Calculated properties

We ran ωB97X-D3(BJ) on gaseous Co(acac)2 (name: bis(acetylacetonato)cobalt) and found that its Co-O distance (center to ligand) is 1.948 Å, its smallest O-Co-O angle is 96 degrees and its largest O-Co-O angle is 117 degrees.